Simulation summary

With transition-state theory on PBE0-D3(BJ) on r2SCAN+rVV10 geometries, we obtain for one Cl2 molecule in F-doped silicon oxide (SiOF) with 7 at.% F (amorphous Si₃₆F₈O₆₈ model) (remark: not checked against measurements; the glass is a bond-switching model; may hold only below about 10^4 Pa; uncertain by an order of magnitude or more; a real film may be far more permeable) a log10 of the permeability in mol/(m s Pa) (dilute gas, 25 °C, median over 5 cells) of -34.5.
Calculations on an adlayer of CHC on Co/Si-terminated CoSi(100) (1.17 nm² cell) with rev-vdW-DF2 (remark: not checked against measurements) yield a mean formation energy per adsorbate (0.9 per nm², against CH4(g) and H2(g)) of 3.26 eV, a mean formation energy per adsorbate (1.7 per nm², against CH4(g) and H2(g)) of 3.29 eV, a mean formation energy per adsorbate (2.6 per nm², against CH4(g) and H2(g)) of 3.24 eV, a mean formation energy per adsorbate (4.3 per nm², against CH4(g) and H2(g)) of 3.25 eV and a mean formation energy per adsorbate (5.1 per nm², against CH4(g) and H2(g)) of 3.25 eV.
Calculations on a substitutional nitrogen impurity (N_O) in amorphous In-Ga-Zn-O of composition In:Ga:Zn = 3:2:1 (where the removed O had bonds to Ga (1.89 Å), Zn (1.94 Å) and In (2.18 and 2.49 Å)) with HSE06 (relaxed in HSE06) (remark: a learned potential made the glass; not checked against measurements, and a related check on crystals missed; one site in one model) yield a reaction energy of filling the O vacancy (negative if favourable) (from ½N2, charge 0 when empty and -1 when filled, Fermi level at the conduction band minimum) of -0.08 eV and a reaction energy of filling the O vacancy (negative if favourable) (from ½N2, charge +2 when empty and -1 when filled, Fermi level at the conduction band minimum) of -0.22 eV.
With r2SCAN+rVV10, we obtain for the reaction SiH4(g) → SiH3* + H* (dissociative adsorption) at the two atoms of one dimer (bare Si and bare Si) on bare Si(001)-2×1 surface with one Sn atom buried just below the reaction site (surface supercell of 2.36 nm²) a zero-point correction to the activation barrier (from the adsorbed state) of -0.02 eV, a zero-point correction to the transition-state energy (relative to the separated reactants) of 0.02 eV, a zero-point correction to the adsorption energy before reaction of 0.04 eV and a zero-point correction to the reaction energy (from the separated reactants to the product) of 0.06 eV.
With r2SCAN+rVV10, we obtain for the 180° DW on (11-20) in wurtzite-type Al₀.₆₆₇Sc₀.₁₆₇Y₀.₁₆₇N (armchair polarity-inversion boundary, single sample of random alloy occupancy over 240 sites) (remark: not checked against measurements) a wall energy of 195 mJ/m² and a mean barrier for the wall to move one step, held flat of 138 mJ/m².
Calculations on the gas-phase reaction SiBr(OMe)3 → Si(OMe)3 + Br with a collision-limit estimate on CCSD(T)//PBE0-D3(BJ) (remark: not checked against measurements) yield a log10 of an upper bound on the high-pressure rate constant in s⁻¹ (200 °C) of -30.2, a log10 of an upper bound on the high-pressure rate constant in s⁻¹ (300 °C) of -22.0 and a log10 of an upper bound on the high-pressure rate constant in s⁻¹ (400 °C) of -16.2.
With HSE06 on r2SCAN geometries, we obtain for a Ga atom (neighbours O at 1.82, 1.83, 1.88 and 1.92 Å; nearest metal Ga at 3.08 Å; 2.44 Å from the defect) at interstitial H (charge 0; as H on metal; nearest metals In at 2.3 Å, Ga at 2.3 Å, In at 2.4 Å, Ga at 2.4 Å and Ga at 2.9 Å) in amorphous In-Ga-Zn-O (In:Ga:Zn = 2:2:1) (remark: a learned potential made the glass; this method's Ga and In couplings were 30 to 70% too small in two measured radicals; the isotropic part lacks core polarization; this form is never the stable one in HSE06) an isotropic ⁶⁹Ga hyperfine coupling of -43.9 MHz, a principal ⁶⁹Ga hyperfine value (smallest in size) of -42.9 MHz, a principal ⁶⁹Ga hyperfine value (middle in size) of -44.2 MHz and a principal ⁶⁹Ga hyperfine value (largest in size) of -44.6 MHz.
Calculations on the •Si≡C3 defect near the SiO₂/4H-SiC(11-20) interface (0.8 Å into the 4H-SiC from interface 1, total charge 0, reaction: Si• + H2 → Si-H + H) with r2SCAN+rVV10 + transition-state theory with a kT/h prefactor (remark: one path at one site in one model; the same calculation in HSE06 missed its lab check) yield a log10 of the zero-point-corrected forward rate per second (at 125 °C) of 6.1 and a log10 of the zero-point-corrected forward rate per second (at 400 °C) of 9.1.
With HSE06-D3(BJ)//r2SCAN+rVV10, we obtain for the etch step *AlCl + *OH + HCl(g) → *AlCl-Cl + H2O(g) (HCl turning OH into H2O) on chlorinated α-Al2O3(0001), with 5.1 terminal Cl and 5.1 bridging OH per nm² (cell area 1.37 nm²) (remark: not checked against measurements; the product is barely a minimum) a reaction energy (from the separated reactants to the adsorbed products, before desorption) of 1.19 eV.
With DFT-HSE06, we obtain for polar orthorhombic (Pca21) ZrO2 with Al on 6.25% of the cation sites, Sc on 6.25% of the cation sites and compensating vacancies on 3.12% of the O sites (stress-free, one quasi-random Zr28Al2Sc2O62 cell) (remark: not checked against measurements; the polar phase is strongly distorted; a more distorted form of the stress-free polar phase is lower) a Hill bulk modulus of 179 GPa and a Hill shear modulus of 79 GPa.
With PBEsol + Landauer transport, we obtain for the Re(0001)/Ir(111) interface (hcp/fcc) (bottom layer first, strain at most 0.7%, close-packed rows parallel) (remark: the same calculation in r2SCAN missed its lab check; an idealized interface) a specific resistance of 0.786 fΩ m², a mean electron reflection probability (incident from the lower Re) of 53.6 %, a mean electron reflection probability (incident from the upper Ir) of 60.9 % and a Landauer conductance per area of 0.7285 ×10¹⁵ S/m².
Calculations on Mo(100) with one top-layer Mo atom replaced by As with RPBE on rescaled rev-vdW-DF2 geometries (remark: the same calculation in rev-vdW-DF2 missed its lab check on pure metals; run without spin, though it may be magnetic; metastable, as the impurity lies lower away from the site) yield a substitution energy (As taken from gaseous AsH3 minus 3/2 H2, Mo returned to solid Mo) of -2.29 eV and a segregation energy (from the like site 4.6 Å deep, negative if this site is favored) of -2.75 eV.
Calculations on ZrSi2-type LuGe₂ with DFT-PBEsol yield a lattice constant a of 3.9572 Å, a lattice constant b of 15.2164 Å and a lattice constant c of 3.8367 Å.
With PBE0-D3(BJ)//ωB97X-D3(BJ), we obtain for the gas-phase dissociative electron attachment e⁻ + SbEt2 → SbEt⁻ + C2H5 (remark: not checked against measurements) a thermochemical threshold energy at 0 K of 1.06 eV.
Calculations on hydrogen interstitial (H_i) in a-In-Ga-Zn-O with In:Ga:Zn = 10:1:1 (over 22 sampled electron-trap-capable sites, EC − EF = 0 eV) with HSE06 (relaxed in HSE06) (remark: a learned potential made the glass) yield a share of sites whose stable charge is +1 of 100 %.
With ωB97M-V//ωB97X-D3(BJ), we obtain for the gas-phase ion-pair formation e⁻ + IrMe(CO)2 → Ir(CO)2⁻ + CH3⁺ + e⁻ (remark: not checked against measurements) a thermochemical threshold energy at 0 K of 10.36 eV.
Calculations on the gas-phase reaction SnH3(OiPr) → SnH2 + iPrOH with r2SCAN-D4//PBE0-D3(BJ) (remark: not checked against measurements) yield an activation enthalpy at 298 K (one step) of 172.8 kJ/mol.
Calculations on interstitial Zn in zinc-blende InP [F-43m] (with the pure elements as reservoirs) with r2SCAN+rVV10 with HSE06 band edges (remark: a lower state may be missing; not checked against measurements) yield a formation energy with Fermi level in mid gap of 1.30 eV and a most stable charge with Fermi level in mid gap of 2 e.
With DFT-HSE06, we obtain for carbon substituting for tantalum (C_Ta) in ferroelectric LiTaO₃ [R3c] (using elemental reference phases for the atomic chemical potentials) (remark: a hybrid suits this metal reservoir poorly; not checked against measurements) a formation energy with Fermi level in mid gap of 7.85 eV, a most stable charge with Fermi level in mid gap of -1 e, a formation energy with Fermi level at valence band top (charge +3) of 3.37 eV and a formation energy with Fermi level at valence band top (charge -1) of 10.59 eV.
Calculations on GaEt3 adsorbed on a free monolayer of MoS2, with one top S in 16 missing (not dissociated, surface concentration 0.72E14 cm-2) with r2SCAN+rVV10 yield a net Bader charge on the adsorbate of -0.03 e and a vacuum level shift on adsorption of 0.02 eV.
With r2SCAN+rVV10, we obtain for a surface N atom (bonded to 3 Si, and to Hf of the adsorbate; 1.2 Å below the adsorbate-free surface's top heavy atom) beside the adsorbed product of the step N-Hf(NH2)(NMe2)2* + NH3 → N-Hf(NH2)2(NMe2)* + HNMe2 (earlier: Hf(NMe2)4 binds at N-H and loses NMe2 as HNMe2, then NH3 replaces the grafted group's NMe2 with NH2, releasing HNMe2) on β-Si₃N₄(0001) termination carrying 6.0 NH₂ + 6.0 NH per nm² (at a coverage of 0.67/nm²) (remark: the product may have lower forms) a shortest bond length N-Si of 1.73 Å, a longest bond length N-Si of 1.77 Å and a bond length N-Hf (to the adsorbate) of 2.75 Å.
With DFT-r2SCAN, we obtain for the arsenic-gallium pair (As_N–Gaᵢ) in wurtzite GaN (charge +3, atom: As with 5 Ga at 2.29 to 2.46 Å, part of the defect) a Bader charge of As (ground state) of -0.93 e.
With DFT-r2SCAN, we obtain for the iron interstitial (Feᵢ) in zinc-blende ZnSe a distance from the Fe atom to its nearest neighbour, Se (charge +2) of 2.45 Å and a distance from the Fe atom to its nearest neighbour, Zn (charge +1) of 2.57 Å.
Calculations on the aqueous reaction with reactants CH₃C(O)OOH and SiH(OH)(SiH₃)₂ and products CH₃COOH and Si(OH)₂(SiH₃)₂ (in pure water, 1 M undissociated molecules, continuum solvation only) with ωB97M-V/SMD//B3LYP-D4 (remark: checked against only a few measurements) yield a Gibbs energy of reaction at 25 °C of -434.4 kJ/mol and an electronic energy of reaction of -443.9 kJ/mol.